| Compound | Symmetry | Case | Functional | Cleavage energy Ecl [J m⁻²] |
|---|---|---|---|---|
| ordered W0.5Mo0.5STe | Pm, No. 6 | isolated sheet, 2 layers | r2SCAN+D3(BJ) | 0.63 |
| GaTeSiAs | P3m1 | sheet, 4 layers | rev-vdW-DF2 | 0.30 |